{"compound": "amorphous InGaZnO4 cooled from the melt at 270 K/ps", "system": "O atom (neighbours Zn at 1.94 Å (which has 4 O), In at 2.05 Å (5 O), In at 2.06 Å (5 O)), undefected host, quenched structure no. 2, broadening width 1 eV, energies corrected to reproduce the experimental peak in ZnO", "method": "r2SCAN with half a core hole", "remark": "not checked against measurements; a learned potential made the glass", "σ_peak (O K-edge absorption, 1st of 4 peaks) [Mb]": 0.84, "O K-edge absorption cross section at the 2nd of 4 peaks [Mb]": 0.95, "photoabsorption cross-section σ at the 3rd of 4 O K-edge peaks [Mb]": 0.56, "σ_peak (O K-edge, peak 4 of 4) [Mb]": 0.52}